Simulation summary

ωB97M-V//ωB97X-D3(BJ) predicts that the unimolecular gas-phase decomposition of Si(CF$_{3}$)Cl$_{2}$ to SiCl$_{2}$ + CF$_{3}$ (remark: not checked against measurements) has a bond strength (BDE, 0 K) of 1.62 eV.